r2SCAN on HSE06 geometries run on monoclinic hafnium oxide (P2_1/c, #14), In–Zr complex (In(Hf)–Zr(Hf)), charge 0, spin 1/2, about C1 symmetry, nucleus: O with 2 Hf at 2.03 to 2.08 Å and 1 In at 2.09 Å, 2.72 Å from the atom with the most spin (remark: in a test radical the isotropic part was over 25% off the all-electron value) finished: isotropic hyperfine interaction with the oxygen-17 nucleus = -7.33 MHz, anisotropic ¹⁷O hyperfine coupling constant b (A∥ = a + 2b) = -5.85 MHz
PBEsol on HSE06 geometries run on α-Al2O3 (R-3c), Co on Al's site, charge +1, spin 1/2, about C3 symmetry, nucleus: O with 3 Al at 1.88 to 2.01 Å and 1 Co at 1.90 Å, 1.9 Å from the atom with the most spin, mean of 3 alike finished: isotropic hyperfine interaction with the oxygen-17 nucleus = -0.98 MHz, anisotropic ¹⁷O hyperfine coupling constant b (A∥ = a + 2b) = 2.81 MHz, ¹⁷O NQCC = -4.67 MHz, spin density integrated over the atom's Voronoi cell = 0.000 electrons
DD-PBE0 on HSE06 geometries run on monoclinic gallium oxide, Fe–Zn complex (Fe(Ga)–Zn(Ga)), charge -1, spin 5/2, on the Ga site with 4 O at a mean 1.84 Å and the Ga site with 6 O at a mean 2.00 Å, about C1 symmetry, nucleus: O with 1 Fe at 1.88 Å, 1 Ga at 1.89 Å and 1 Zn at 1.93 Å, 1.88 Å from the atom with the most spin finished: isotropic hyperfine interaction with the oxygen-17 nucleus = -13.8 MHz, anisotropic ¹⁷O hyperfine coupling constant b (A∥ = a + 2b) = -2.53 MHz, ¹⁷O NQCC = 3.25 MHz, spin density integrated over the atom's Voronoi cell = 0.197 electrons
r2SCAN on HSE06 geometries run on monoclinic ZrO2 (P21/c), Bi on Zr's site, charge 0, spin 1/2, about C1 symmetry, nucleus: O with 3 Zr at 2.13 to 2.26 Å and 1 Bi at 2.35 Å, 2.35 Å from the atom with the most spin (remark: this charge is never the stable one; in a test radical the isotropic part was over 25% off the all-electron value) finished: isotropic hyperfine interaction with the oxygen-17 nucleus = -27.8 MHz, anisotropic ¹⁷O hyperfine coupling constant b (A∥ = a + 2b) = -9.58 MHz
DD-PBE0 on HSE06 geometries run on HZO (HfZrO4) (Pc, #7), Al–Si complex (Al(Zr)–Si(Hf)), polar orthorhombic phase, Hf and Zr in alternate (001) planes, charge 0, spin 1/2, about C1 symmetry, nucleus: O with 1 Si at 1.79 Å, 1 Zr at 2.50 Å and 1 Hf at 2.74 Å, with the most spin (remark: a lower, rearranged state exists) finished: isotropic hyperfine interaction with the oxygen-17 nucleus = -45.4 MHz, anisotropic ¹⁷O hyperfine coupling constant b (A∥ = a + 2b) = -112 MHz, ¹⁷O NQCC = -10.9 MHz, spin density integrated over the atom's Voronoi cell = 0.716 electrons
PBEsol on HSE06 geometries run on periclase (magnesium oxide), Li–vacancy complex (Li(Mg)–v(Mg)), charge -1, spin 1, about C2v symmetry, nucleus: O with 6 Mg at 2.08 to 2.14 Å, 2.93 Å from the atom with the most spin, mean of 4 alike finished: isotropic hyperfine interaction with the oxygen-17 nucleus = -0.41 MHz, anisotropic ¹⁷O hyperfine coupling constant b (A∥ = a + 2b) = -2.43 MHz, ¹⁷O NQCC = -0.52 MHz, spin density integrated over the atom's Voronoi cell = 0.032 electrons